Computed values

[DFT-r2SCAN] RaBe₂P₂ (I4/mmm, no. 139): electron DOS effective mass = 0.84 m0, effective density of states in the conduction band at 300 K = 1.9e+19 per cm³, energy separation between the two lowest conduction bands = 0.02 eV, effective hole mass = 0.44 m0, hole DOS effective mass = 0.98 m0, effective DOS N_v (T = 300 K) = 2.5e+19 per cm³